Q: What does r²SCAN+rVV10 give for CoCp(CO)2 adsorbed on bare α-quartz SiO2(0001), closed by siloxane bridges (not dissociated, surface concentration 0.70E14 cm-2)?
A: The minimum non-bonding separation of adsorbate Co from surface Si is 3.98 Å, the largest-magnitude change in Co-C bond length on adsorption (signed) is 0.028 Å and the largest change in carbon-carbon bond length on adsorption is 0.019 Å.